Boltzmann equation in r2SCAN+rVV10 predicts that defect chalcopyrite cadmium gallium telluride has a share of the lattice thermal conductivity that is tunnelling between modes at 300 K by the Boltzmann equation in r2SCAN of 1.00 %, a ratio of the best direction's lattice thermal conductivity to the worst's at 300 K by the Boltzmann equation in r2SCAN of 1.16, a lattice thermal conductivity in its worst direction at 300 K by the Boltzmann equation in r2SCAN of 3.32 W/(m K), a mean width of the phonons, as a share of their frequency, at 300 K by the Boltzmann equation in r2SCAN of 1.00 % and a mean lattice thermal conductivity in r2SCAN with dispersion forces at 300 K of 3.49 W/(m K). Experimentally, CuAlO2 (delafossite, R-3m) has a thermal conductivity of 3.5 W/(m K) (298 K, bulk material). Boltzmann equation in r2SCAN gives 2H-copper(I) aluminate in P6₃/mmc, hexagonal a share of the lattice thermal conductivity that is tunnelling between modes at 300 K by the Boltzmann equation in r2SCAN of 0.35 %, a ratio of the best direction's lattice thermal conductivity to the worst's at 300 K by the Boltzmann equation in r2SCAN of 1.41, a lattice thermal conductivity in its worst direction at 300 K by the Boltzmann equation in r2SCAN of 56.22 W/(m K), a mean width of the phonons, as a share of their frequency, at 300 K by the Boltzmann equation in r2SCAN of 1.70 %, a mean lattice thermal conductivity at 300 K by the Boltzmann equation in r2SCAN of 63.85 W/(m K) and a mean lattice thermal conductivity in r2SCAN at 300 K in grains of 20 nm of 16.3 W/(m K). Boltzmann equation in r2SCAN+rVV10 predicts that AuCdCuSiTe₄ in Pc, monoclinic has a share of the lattice thermal conductivity that is tunnelling between modes at 300 K by the Boltzmann equation in r2SCAN of 26.40 %, a ratio of the best direction's lattice thermal conductivity to the worst's at 300 K by the Boltzmann equation in r2SCAN of 1.62, a lattice thermal conductivity in its worst direction at 300 K by the Boltzmann equation in r2SCAN of 0.33 W/(m K), a mean width of the phonons, as a share of their frequency, at 300 K by the Boltzmann equation in r2SCAN of 6.08 % and a mean lattice thermal conductivity at 300 K by the Boltzmann equation in r2SCAN of 0.42 W/(m K). Boltzmann equation in r2SCAN+rVV10 gives CsKSb in Pnma, orthorhombic a share of the lattice thermal conductivity that is tunnelling between modes at 300 K by the Boltzmann equation in r2SCAN of 25.93 %, a ratio of the best direction's lattice thermal conductivity to the worst's at 300 K by the Boltzmann equation in r2SCAN of 1.24, a lattice thermal conductivity in its worst direction at 300 K by the Boltzmann equation in r2SCAN of 0.38 W/(m K), a mean width of the phonons, as a share of their frequency, at 300 K by the Boltzmann equation in r2SCAN of 4.62 % and a mean lattice thermal conductivity in r2SCAN with dispersion forces at 300 K of 0.43 W/(m K). Boltzmann equation in r2SCAN+rVV10 predicts that Cu2GaAlTe4 in I-4 has a share of the lattice thermal conductivity that is tunnelling between modes at 300 K by the Boltzmann equation in r2SCAN of 0.58 %, a ratio of the best direction's lattice thermal conductivity to the worst's at 300 K by the Boltzmann equation in r2SCAN of 1.02, a lattice thermal conductivity in its worst direction at 300 K by the Boltzmann equation in r2SCAN of 12.00 W/(m K), a mean width of the phonons, as a share of their frequency, at 300 K by the Boltzmann equation in r2SCAN of 0.99 % and a mean lattice thermal conductivity in r2SCAN with dispersion forces at 300 K of 12.1 W/(m K). Boltzmann equation in r2SCAN gives β-silver gallate a share of the lattice thermal conductivity that is tunnelling between modes at 300 K by the Boltzmann equation in r2SCAN of 37.54 %, a ratio of the best direction's lattice thermal conductivity to the worst's at 300 K by the Boltzmann equation in r2SCAN of 1.38, a lattice thermal conductivity in its worst direction at 300 K by the Boltzmann equation in r2SCAN of 0.75 W/(m K), a mean width of the phonons, as a share of their frequency, at 300 K by the Boltzmann equation in r2SCAN of 6.76 % and a mean lattice thermal conductivity at 300 K by the Boltzmann equation in r2SCAN of 0.89 W/(m K). Boltzmann equation in r2SCAN predicts that GaLa₃O₆ in Cmc2₁, orthorhombic has a share of the lattice thermal conductivity that is tunnelling between modes at 300 K by the Boltzmann equation in r2SCAN of 11.48 %, a ratio of the best direction's lattice thermal conductivity to the worst's at 300 K by the Boltzmann equation in r2SCAN of 1.65, a lattice thermal conductivity in its worst direction at 300 K by the Boltzmann equation in r2SCAN of 2.54 W/(m K), a mean width of the phonons, as a share of their frequency, at 300 K by the Boltzmann equation in r2SCAN of 2.58 % and a mean lattice thermal conductivity in r2SCAN at 300 K of 3.23 W/(m K). Boltzmann equation in r2SCAN predicts that O₈PRbSb₂ in C2/c, monoclinic has a share of the lattice thermal conductivity that is tunnelling between modes at 300 K by the Boltzmann equation in r2SCAN of 16.00 % and a mean width of the phonons, as a share of their frequency, at 300 K by the Boltzmann equation in r2SCAN of 1.40 %. In experiments on Si (diamond, Fd-3m), the thermal conductivity is 1.48 W/(cm K), or 148 W/(m K) (300 K). Boltzmann equation in r2SCAN gives open-framework elemental silicon (Si24) a share of the lattice thermal conductivity that is tunnelling between modes at 300 K by the Boltzmann equation in r2SCAN of 0.22 %, a ratio of the best direction's lattice thermal conductivity to the worst's at 300 K by the Boltzmann equation in r2SCAN of 2.58, a lattice thermal conductivity in its worst direction at 300 K by the Boltzmann equation in r2SCAN of 35.68 W/(m K), a mean width of the phonons, as a share of their frequency, at 300 K by the Boltzmann equation in r2SCAN of 0.33 % and a mean lattice thermal conductivity in r2SCAN at 300 K of 64.36 W/(m K). Boltzmann equation in r2SCAN+rVV10 gives Ge2Te3 in P1 a share of the lattice thermal conductivity that is tunnelling between modes at 300 K by the Boltzmann equation in r2SCAN of 19.00 %, a ratio of the best direction's lattice thermal conductivity to the worst's at 300 K by the Boltzmann equation in r2SCAN of 2.17, a lattice thermal conductivity in its worst direction at 300 K by the Boltzmann equation in r2SCAN of 0.26 W/(m K), a mean width of the phonons, as a share of their frequency, at 300 K by the Boltzmann equation in r2SCAN of 2.10 % and a mean lattice thermal conductivity at 300 K by the Boltzmann equation in r2SCAN of 0.42 W/(m K). Boltzmann equation in r2SCAN gives As₃Ge₂PZn₂ in C2, monoclinic a share of the lattice thermal conductivity that is tunnelling between modes at 300 K by the Boltzmann equation in r2SCAN of 0.47 %, a ratio of the best direction's lattice thermal conductivity to the worst's at 300 K by the Boltzmann equation in r2SCAN of 1.06, a lattice thermal conductivity in its worst direction at 300 K by the Boltzmann equation in r2SCAN of 18.52 W/(m K), a mean width of the phonons, as a share of their frequency, at 300 K by the Boltzmann equation in r2SCAN of 0.76 % and a mean lattice thermal conductivity in r2SCAN at 300 K of 19.2 W/(m K). Boltzmann equation in r2SCAN gives Lu4Zr3O12 in P-1 a share of the lattice thermal conductivity that is tunnelling between modes at 300 K by the Boltzmann equation in r2SCAN of 9.92 %, a ratio of the lattice thermal conductivity in r2SCAN at 300 K in the best direction to that in the worst of 1.3, a lattice thermal conductivity in r2SCAN at 300 K in the worst direction of 4.17 W/(m K), a mean width of the phonons, as a share of their frequency, in r2SCAN at 300 K of 2.4 % and a mean lattice thermal conductivity at 300 K by the Boltzmann equation in r2SCAN of 4.92 W/(m K).